Na4BeP2 [R-3m] was studied in r2SCAN, where its ρ_calc equals 1.66 g/cm^3, its energy above the convex hull of competing phases equals 9 meV atom⁻¹ and its crystal binding energy relative to isolated atoms equals 2.64 eV per atom.
Within r2SCAN+rVV10, Cs3Ag4C16F7 [Pm] is found to have a ρ_calc of 4.42 g/cm^3, an energy above the convex hull of competing phases of 65 meV atom⁻¹ and a crystal binding energy relative to isolated atoms of 5.68 eV per atom.
Within r2SCAN, PbF4 [P6222] is found to have a ρ_calc of 7.30 g/cm^3 and a crystal binding energy relative to isolated atoms of 3.25 eV per atom. In experiments on PbF4 (I4/mmm), the density is 6.7 g/cm³ (293 K) and the cohesive energy is 3.02 eV per atom (heats of formation).
Within r2SCAN, Ca2PdAu [Fm-3m] is found to have a ρ_calc of 7.06 g/cm^3, an energy above the convex hull of competing phases of 12 meV atom⁻¹, a crystal binding energy relative to isolated atoms of 3.67 eV per atom and an electronic DOS g(E_F) of 0.51 per eV per atom.